{"formula": "bare (0001) face of ruthenium", "case": "reaction Ru(EtCp)2 → C14H17Ru* + H* (by C-H scission; Ru(EtCp)2 = bis(ethylcyclopentadienyl)ruthenium) at a full inhibitor layer of imidazole (bound by imidazole → C3H3N2* + ½ H2; 4.4 per nm²), supercell area 1.57 nm², p_gas = 10 Pa", "xc": "transition-state theory on r2SCAN+rVV10", "remark": "not checked against measurements; assumes that the H is carried off; the inhibitors move aside, over an unknown barrier; the top may be a constrained point on the way into the layer; with estimated vibrations", "log10 of the net turnover frequency in s⁻¹ at 150 °C, neglecting competing reactions": -16.2, "log10 of the net turnover frequency in s⁻¹ at 250 °C, neglecting competing reactions": -13.4, "log10 of the net turnover frequency in s⁻¹ at 350 °C, neglecting competing reactions": -11.5}
{"formula": "bare (111) face of copper", "case": "reaction Ru(acac)2(CO)2 → C12H13O6Ru* + H* (by C-H scission; Ru(acac)2(CO)2 = bis(acetylacetonato)dicarbonylruthenium), supercell area 1.48 nm², p_gas = 10 Pa", "xc": "transition-state theory on r2SCAN+rVV10", "remark": "this method missed its lab check on sticking probabilities; assumes that the H is carried off; the adsorbed molecule has a nearly broken bond; with estimated vibrations", "log10 of the net turnover frequency in s⁻¹ at 150 °C, neglecting competing reactions": -6.3, "log10 of the net turnover frequency in s⁻¹ at 250 °C, neglecting competing reactions": -2.7, "log10 of the net turnover frequency in s⁻¹ at 350 °C, neglecting competing reactions": -0.3, "log10 of the net turnover frequency in s⁻¹ at 450 °C, neglecting competing reactions": 0.2}
{"formula": "bare (110) face of tungsten", "case": "reaction Hf(NMe2)4 → C8H23HfN4* + H* (by C-H scission; Hf(NMe2)4 = tetrakis(dimethylamido)hafnium) at a full inhibitor layer of benzoic acid (bound by PhCOOH → C7H5O2* + ½ H2; 2.0 per nm²), less one molecule per cell,, supercell area 1.48 nm², p_gas = 10 Pa", "xc": "transition-state theory on r2SCAN+rVV10", "remark": "not checked against measurements; assumes that the H is carried off; with estimated vibrations", "log10 of the net turnover frequency in s⁻¹ at 150 °C, neglecting competing reactions": 4.1, "log10 of the net turnover frequency in s⁻¹ at 250 °C, neglecting competing reactions": 4.1, "log10 of the net turnover frequency in s⁻¹ at 350 °C, neglecting competing reactions": 4.0}
{"formula": "TiN(111) + 1 ML O (next-layer N sites) + 1/3 ML H (on O)", "case": "reaction O-H* + Ru(cymene)(chd) → O-Ru(chd)(cymene·H)* (Ru(cymene)(chd) = (1,3-cyclohexadiene)(p-cymene)ruthenium), supercell area 0.93 nm², p_gas = 10 Pa", "xc": "transition-state theory on r2SCAN+rVV10", "remark": "this method missed its lab check on sticking probabilities; crowded by its periodic images; from a constrained structure, not a true saddle; the product can fall back, so it assumes a further step that takes 1 s; with estimated vibrations", "log10 of the net turnover frequency in s⁻¹ at 150 °C, neglecting competing reactions": -14.9, "log10 of the net turnover frequency in s⁻¹ at 250 °C, neglecting competing reactions": -14.4, "log10 of the net turnover frequency in s⁻¹ at 350 °C, neglecting competing reactions": -14.5, "log10 of the net turnover frequency in s⁻¹ at 450 °C, neglecting competing reactions": -14.6}
{"formula": "α-cristobalite SiO₂(101) surface with 4.9 Cl atoms per nm²", "case": "reaction Mo(PhEt)2 → Mo(PhEt)* + PhEt (Mo(PhEt)2 = bis(ethylbenzene)molybdenum), supercell area 1.63 nm², p_gas = 10 Pa", "xc": "transition-state theory on optB88-vdW//r2SCAN+rVV10", "remark": "r2SCAN+rVV10 missed its lab check on sticking probabilities; a higher saddle may lie on the way; a lower path may exist; an upper limit", "log10 of the net turnover frequency in s⁻¹ at 150 °C, neglecting competing reactions": -20.3, "log10 of the net turnover frequency in s⁻¹ at 250 °C, neglecting competing reactions": -16.5, "log10 of the net turnover frequency in s⁻¹ at 350 °C, neglecting competing reactions": -14.0, "log10 of the net turnover frequency in s⁻¹ at 450 °C, neglecting competing reactions": -12.1}
{"formula": "a-HfO₂ (6.7 OH/nm²)", "case": "reaction O-H* + HfCl4 → O-HfCl3* + HCl at a full inhibitor layer of dichlorodimethylsilane (bound by SiMe2Cl2 + H* → SiC2H6Cl* + HCl; 3.3 per nm²), supercell area 1.19 nm², p_gas = 10 Pa", "xc": "transition-state theory on r2SCAN+rVV10", "remark": "not checked against measurements; one patch of a glass that a learned potential made; with estimated vibrations", "log10 of the net turnover frequency in s⁻¹ at 150 °C, neglecting competing reactions": -16.8, "log10 of the net turnover frequency in s⁻¹ at 250 °C, neglecting competing reactions": -13.8, "log10 of the net turnover frequency in s⁻¹ at 350 °C, neglecting competing reactions": -11.8}
{"formula": "bare (111) face of rhodium", "case": "reaction Hf(NMe2)4 → Hf(NMe2)3* + NMe2* (Hf(NMe2)4 = tetrakis(dimethylamido)hafnium) at a full inhibitor layer of (dimethylamino)trimethylsilane (bound by SiMe3(NMe2) → SiC5H14N* + ½ H2; 2.0 per nm²), supercell area 0.99 nm², p_gas = 10 Pa", "xc": "transition-state theory on optB88-vdW//r2SCAN+rVV10", "remark": "not checked against measurements; a surface atom is drawn up, over an unknown barrier; from a constrained structure, not a true saddle; its electronic state is in doubt; r2SCAN+rVV10's magnetism here may be an artefact; the final products' energy is unknown; with estimated vibrations", "log10 of the net turnover frequency in s⁻¹ at 150 °C, neglecting competing reactions": -39.0, "log10 of the net turnover frequency in s⁻¹ at 250 °C, neglecting competing reactions": -32.9, "log10 of the net turnover frequency in s⁻¹ at 350 °C, neglecting competing reactions": -28.6}
{"formula": "bare (0001) face of cobalt", "case": "reaction CoCp(CO)2 → C7H4CoO2* + H* (by C-H scission; CoCp(CO)2 = dicarbonyl(cyclopentadienyl)cobalt), supercell area 0.84 nm², p_gas = 10 Pa", "xc": "transition-state theory on optB88-vdW//r2SCAN+rVV10", "remark": "r2SCAN+rVV10 missed its lab check on sticking probabilities; assumes that the H is carried off; other bonds change too; with estimated vibrations", "log10 of the net turnover frequency in s⁻¹ at 150 °C, neglecting competing reactions": 3.2, "log10 of the net turnover frequency in s⁻¹ at 250 °C, neglecting competing reactions": 4.2, "log10 of the net turnover frequency in s⁻¹ at 350 °C, neglecting competing reactions": 4.2, "log10 of the net turnover frequency in s⁻¹ at 450 °C, neglecting competing reactions": 4.2}
{"formula": "hydroxylated hexagonal La2O3(0001), with 10.0 OH per nm²", "case": "reaction O-H* + RuO4 → O-RuO3(OH)*, 1.20 nm² cell, gas at 10 Pa", "xc": "transition-state theory on r2SCAN+rVV10", "remark": "this method missed its lab check on sticking probabilities; an electron probably moves on adsorption; its electronic state is in doubt; the product can fall back, so it assumes a further step that takes 1 s; the slab has a lower form; the surface has many forms, and lower ones may exist; with estimated vibrations", "log10 of the net turnover frequency in s⁻¹ at 150 °C, neglecting competing reactions": -6.0, "log10 of the net turnover frequency in s⁻¹ at 250 °C, neglecting competing reactions": -7.4, "log10 of the net turnover frequency in s⁻¹ at 350 °C, neglecting competing reactions": -8.4, "log10 of the net turnover frequency in s⁻¹ at 450 °C, neglecting competing reactions": -9.0}
{"formula": "a-Ta₂O₅ (4.7 OH/nm²)", "case": "reaction O-H* + SiMe3(NMe2) → O-SiMe3* + HNMe2 (SiMe3(NMe2) = (dimethylamino)trimethylsilane), supercell area 1.27 nm², p_gas = 10 Pa", "xc": "transition-state theory on ωB97M-V//r2SCAN+rVV10", "remark": "r2SCAN+rVV10 missed its lab check on sticking probabilities; a lower path may exist; one patch of a glass that a learned potential made; the slab has a lower form", "log10 of the net turnover frequency in s⁻¹ at 150 °C, neglecting competing reactions": 3.7, "log10 of the net turnover frequency in s⁻¹ at 250 °C, neglecting competing reactions": 2.9, "log10 of the net turnover frequency in s⁻¹ at 350 °C, neglecting competing reactions": 1.9, "log10 of the net turnover frequency in s⁻¹ at 450 °C, neglecting competing reactions": 1.3}
{"formula": "clean (110)-oriented NiAl surface", "case": "reaction MoF6 → MoF5* + F*, supercell area 0.92 nm², p_gas = 10 Pa", "xc": "transition-state theory on optB88-vdW//r2SCAN+rVV10", "remark": "r2SCAN+rVV10 missed its lab check on sticking probabilities; a higher saddle may lie on the way; a lower path may exist; other bonds change too; the adsorbed molecule has a nearly broken bond", "log10 of the net turnover frequency in s⁻¹ at 150 °C, neglecting competing reactions": 4.2, "log10 of the net turnover frequency in s⁻¹ at 250 °C, neglecting competing reactions": 4.2, "log10 of the net turnover frequency in s⁻¹ at 350 °C, neglecting competing reactions": 4.0, "log10 of the net turnover frequency in s⁻¹ at 450 °C, neglecting competing reactions": 3.8}
{"formula": "Ge(100)-(2×1), with one H on each dimer atom", "case": "reaction Ge-H* + Si2H6 → Ge-SiH2(SiH3)* + H2, 1.28 nm² cell, gas at 10 Pa", "xc": "transition-state theory on r2SCAN+rVV10", "remark": "this method missed its lab check on sticking probabilities; other bonds change too", "log10 of the net turnover frequency in s⁻¹ at 150 °C, neglecting competing reactions": -16.3, "log10 of the net turnover frequency in s⁻¹ at 250 °C, neglecting competing reactions": -12.9, "log10 of the net turnover frequency in s⁻¹ at 350 °C, neglecting competing reactions": -10.5, "log10 of the net turnover frequency in s⁻¹ at 450 °C, neglecting competing reactions": -8.7}
{"formula": "amorphous Al₂O₃ surface with an OH density of 7.2 nm⁻² and chemisorbed O-Ru(C₆H₆)(chd·H)* formed when Ru(C₆H₆)(chd) reacts at O-H* with H transferred to the chd ligand", "case": "reaction Ru(C6H6)(chd·H)* + H2 → RuH(C6H6)* + chd·H2, supercell area 1.11 nm², p_gas = 10 Pa", "xc": "transition-state theory on HSE06-D3(BJ)//r2SCAN+rVV10", "remark": "not checked against measurements; a higher saddle may lie on the way; a lower path may exist; one patch of a glass that a learned potential made; the slab has a lower form", "log10 of the net turnover frequency in s⁻¹ at 150 °C, neglecting competing reactions": -7.6, "log10 of the net turnover frequency in s⁻¹ at 250 °C, neglecting competing reactions": -4.6, "log10 of the net turnover frequency in s⁻¹ at 350 °C, neglecting competing reactions": -2.8, "log10 of the net turnover frequency in s⁻¹ at 450 °C, neglecting competing reactions": -1.7}
{"formula": "amorphous MoO₃ with an OH density of 4.1 nm⁻², as a model of native Mo oxide", "case": "reaction C4H10O3P* + H2O → BuPO3H2 + OH* at a full inhibitor layer of butylphosphonic acid (bound by BuPO3H2 + OH* → PC4H10O3* + H2O; 3.4 per nm²), supercell area 1.46 nm², p_gas = 10 Pa", "xc": "transition-state theory on ωB97M-V//r2SCAN+rVV10", "remark": "r2SCAN+rVV10 missed its lab check on layers' densities and losses; from a constrained structure, not a true saddle; one patch of a glass that a learned potential made; with estimated vibrations", "log10 of the net turnover frequency in s⁻¹ at 150 °C, neglecting competing reactions": -9.7, "log10 of the net turnover frequency in s⁻¹ at 250 °C, neglecting competing reactions": -7.2, "log10 of the net turnover frequency in s⁻¹ at 350 °C, neglecting competing reactions": -5.5, "log10 of the net turnover frequency in s⁻¹ at 450 °C, neglecting competing reactions": -4.2}
{"formula": "bare (110) face of molybdenum", "case": "reaction Mo(CO)6 → Mo(CO)5* + CO* at a full inhibitor layer of 2,2,6,6-tetramethyl-3,5-heptanedione (enol) (bound by Hthd → C11H19O2* + ½ H2; 1.3 per nm²), supercell area 1.54 nm², p_gas = 10 Pa", "xc": "transition-state theory on rev-vdW-DF2//r2SCAN+rVV10", "remark": "not checked against measurements; from a constrained structure, not a true saddle; the rate leaves out the wait in a deeper state, so may be far too fast; the top may be a constrained point on the way into the layer; with estimated vibrations", "log10 of the net turnover frequency in s⁻¹ at 150 °C, neglecting competing reactions": -0.2, "log10 of the net turnover frequency in s⁻¹ at 250 °C, neglecting competing reactions": -0.7, "log10 of the net turnover frequency in s⁻¹ at 350 °C, neglecting competing reactions": -1.1}
{"formula": "β-Si₃N₄(0001) surface with OH and NH densities of 6.0 and 6.0 nm⁻², respectively", "case": "reaction N-H* + Mo(PhEt)2 → N-Mo(PhEt)(PhEt·H)* (Mo(PhEt)2 = bis(ethylbenzene)molybdenum), supercell area 1.50 nm², p_gas = 10 Pa", "xc": "transition-state theory on optB88-vdW//r2SCAN+rVV10", "remark": "r2SCAN+rVV10 missed its lab check on sticking probabilities; a lower path may exist; a structure isn't fully relaxed; its electronic state is in doubt; the path runs on past a lower product; the product can fall back, so it assumes a further step that takes 1 s; the slab has a lower form; with estimated vibrations", "log10 of the net turnover frequency in s⁻¹ at 150 °C, neglecting competing reactions": -56.9, "log10 of the net turnover frequency in s⁻¹ at 250 °C, neglecting competing reactions": -48.9, "log10 of the net turnover frequency in s⁻¹ at 350 °C, neglecting competing reactions": -43.5, "log10 of the net turnover frequency in s⁻¹ at 450 °C, neglecting competing reactions": -39.6}
{"formula": "disordered RuO₂ on Ru(0001) with an OH density of 3.8 nm⁻² (ruthenium native-oxide model)", "case": "reaction [C2H3O2]* + Ru(EtCp)2 → EtCp* + [C2H3O2]Ru(EtCp) (Ru(EtCp)2 = bis(ethylcyclopentadienyl)ruthenium) at a full inhibitor layer of acetic acid (bound by AcOH + OH* → C2H3O2* + H2O; 3.8 per nm²), supercell area 1.57 nm², p_gas = 10 Pa", "xc": "transition-state theory on rev-vdW-DF2//r2SCAN+rVV10", "remark": "not checked against measurements; its electronic state is in doubt; no saddle was found; one patch of a glass that a learned potential made; the products lie above the transition state; with estimated vibrations", "log10 of the net turnover frequency in s⁻¹ at 150 °C, neglecting competing reactions": -27.7, "log10 of the net turnover frequency in s⁻¹ at 250 °C, neglecting competing reactions": -21.8, "log10 of the net turnover frequency in s⁻¹ at 350 °C, neglecting competing reactions": -17.8}